Calculated properties

amorphous InGaZnO4 of low density (5.24 g/cm³), Ga atom (bonded to 4 O; 3.09 Å from the defect) at interstitial H (charge +1; as a hydroxyl; nearest metals Ga at 2.4 Å, Zn at 2.7 Å, Zn at 2.9 Å, Zn at 2.9 Å and Ga at 3.1 Å) by LAK on r2SCAN geometries (remark: such values missed their lab check; a learned potential made the glass) -> C_Q(⁷¹Ga) -18.5 MHz